r2SCAN predicts that Zr at the Σ13 (431)[-111] symmetric tilt grain boundary in bcc Mo (substituting on the most open Mo site, one solute atom per 1.01 nm²) (remark: this method missed its lab check) has a dopant or impurity segregation energy, bulk Mo substitutional site as zero (negative if trapped) of -0.92 eV.

r2SCAN predicts that Au segregated to the coincidence interface between Mo(110) and TiN(001) (most stable interstitial site, one solute atom per 0.84 nm², matched at 12:10 surface cells, rotated by 26.2°, TiN strained by -1.9% and -4.1%) (remark: not checked against measurements; an idealized interface, with no sites tried inside the TiN) has a dopant or impurity segregation energy, bulk Mo substitutional site as zero (negative if trapped) of -0.65 eV.

r²SCAN+rVV10 gives Re at the coincidence interface of Mo(110) with two sheets of graphene (substituting on the most open Mo site, one solute atom per 1.12 nm², matched at 16:22 surface cells, rotated by 6.2°, graphene strained by -0.1% and -2.6%) (remark: not checked against measurements; an idealized interface, with no sites tried inside the graphene) a dopant or impurity segregation energy, bulk Mo substitutional site as zero (negative if trapped) of 0.08 eV.

r2SCAN gives Ni at the coincidence interface of Mo(110) with Si-terminated 3C-SiC(111) (one solute atom per 0.84 nm², matched at 6:5 surface cells, rotated by 19.5°, SiC strained by 2.3% and 0.2%) (remark: not checked against measurements; an idealized interface, with no sites tried inside the SiC) a segregation energy at the most stable site, relative to a substitutional site in bulk Mo (negative = favorable segregation) of -0.79 eV.